First-principles data

Q: What does r²SCAN give for Co on N's site in Ta5N6 in P63/mcm (remark: not checked against measurements; the ideal crystal is unstable in this method)?
A: The E_sol(Co) vs. bulk Co and N2 is 3.61 eV.

Q: What does optB86b-vdW on r²SCAN geometries give for a zinc-for-silicon substitution in iridium monosilicide in Pnma, no. 62 (chemical potentials bounded by the elemental phases or spontaneous vacancy formation, competing compounds not considered) (remark: not checked against measurements)?
A: The defect formation energy of dissolved Zn, Ir-rich chemical potentials, bulk Zn reference is 0.30 eV and the defect formation energy of dissolved Zn, Si-rich chemical potentials, bulk Zn reference is 1.60 eV.

Q: What does r²SCAN give for a titanium-for-aluminum substitution in platinum dialuminide in Fm-3m, no. 225 (remark: not checked against measurements)?
A: The defect formation energy of dissolved Ti, chemical potentials fixed by bulk Ti and bulk Al is 0.45 eV.

Task: estimate the RPBE on r²SCAN geometries result for a cadmium-for-aluminum substitution in scandium trialuminide in Pm-3m, no. 221 (remark: not checked against measurements).
Answer: defect formation energy of dissolved Cd, chemical potentials fixed by bulk Cd and bulk Al 0.47 eV

Task: estimate the PBEsol on r²SCAN geometries result for a ruthenium-for-silicon substitution in dipalladium silicide in P-62m, no. 189 (most stable of the symmetry-inequivalent sites) (remark: not checked against measurements).
Answer: defect formation energy of dissolved Ru, chemical potentials fixed by bulk Ru and bulk Si 4.12 eV

Q: What does DD-PBE0 on r²SCAN geometries give for tungsten interstitial in amorphous GeSe (net charge +4, Fermi energy at midgap, cell average over ground-state sites) (remark: not checked against measurements; a learned potential made the glass)?
A: The solution energy referenced to the isolated W atom is -5.55 eV.

Task: estimate the PBEsol on r²SCAN geometries result for borosilicate glass with four B for every 15 Si, containing one interstitial Ir atom (net charge +2, Fermi energy at midgap, cell average over ground-state sites) (remark: not checked against measurements; the glass is a bond-switching model).
Answer: solution energy with bulk iridium as the reference state 8.33 eV and solution energy referenced to the isolated Ir atom -0.04 eV

Task: estimate the optB86b-vdW on r²SCAN geometries result for Be on Si's site in Ti3SiC2 in P63/mmc (remark: not checked against measurements).
Answer: defect formation energy of dissolved Be, chemical potentials fixed by bulk Be and bulk Si 1.30 eV

Task: estimate the optB86b-vdW on r²SCAN geometries result for a germanium-for-aluminum substitution in ScAl in Pm-3m, no. 221 (chemical potentials bounded by the elemental phases or spontaneous vacancy formation, competing compounds not considered) (remark: not checked against measurements).
Answer: defect formation energy of dissolved Ge, Sc-rich chemical potentials, bulk Ge reference -1.15 eV and defect formation energy of dissolved Ge, Al-rich chemical potentials, bulk Ge reference -0.20 eV

Q: What does r²SCAN give for an iron-for-silicon substitution in trinickel silicide in Pm-3m, no. 221 (chemical potentials bounded by the elemental phases or spontaneous vacancy formation, competing compounds not considered) (remark: not checked against measurements)?
A: The defect formation energy of dissolved Fe, Ni-rich chemical potentials, bulk Fe reference is -0.10 eV and the defect formation energy of dissolved Fe, Si-rich chemical potentials, bulk Fe reference is 1.64 eV.

Task: estimate the HSE06 on r²SCAN geometries result for iridium interstitial in amorphous MgAl2O4 (charge state 0, averaged over the lowest-energy site in each cell) (remark: not checked against measurements; a learned potential made the glass).
Answer: solution energy referenced to the isolated Ir atom -1.99 eV

Q: What does RPBE on r²SCAN geometries give for a beryllium-for-niobium substitution in niobium(III) nitride in P-6m2, no. 187 (chemical potentials bounded by the elemental phases or spontaneous vacancy formation, competing compounds not considered) (remark: not checked against measurements)?
A: The defect formation energy of dissolved Be, Nb-rich chemical potentials, bulk Be reference is 3.14 eV and the defect formation energy of dissolved Be, N-rich chemical potentials, bulk Be reference is 1.23 eV.

Task: estimate the PBEsol on r²SCAN geometries result for Sc on Hf's site in HfB2 in P6/mmm (rich limits set by the pure elements or spontaneous vacancies, ignoring other compounds) (remark: not checked against measurements; may not be converged with the cell's size).
Answer: defect formation energy of dissolved Sc, Hf-rich chemical potentials, bulk Sc reference -0.01 eV and defect formation energy of dissolved Sc, B-rich chemical potentials, bulk Sc reference -3.25 eV

Task: estimate the DD-PBE0 on r²SCAN geometries result for one W atom inserted into an a-C:H network containing 36% hydrogen (net charge +2, Fermi energy at midgap, cell average over ground-state sites) (remark: not checked against measurements; the glass is a bond-switching model; an electronic state is unsure; the glass settled further in some cells).
Answer: solution energy referenced to the isolated W atom -0.89 eV

Q: What does r²SCAN+rVV10 on rescaled r²SCAN geometries give for S bound to the Si vacancy in vanadium disilicide in P6_222, no. 180 (S coordinated by 5 V and 7 Si, vacancy formation energy included, S referenced to S2 gas and removed Si to elemental Si) (remark: not checked against measurements)?
A: The solution energy E_sol excluding zero-point energy is 0.03 eV and the heat of solution with the ZPE correction calculated in r2SCAN is 0.06 eV.

Q: What does RPBE on r²SCAN geometries give for the cobalt interstitial in zirconium disilicide in Cmcm, no. 63 (remark: not checked against measurements)?
A: The E_sol(Co) vs. bulk Co is -1.24 eV.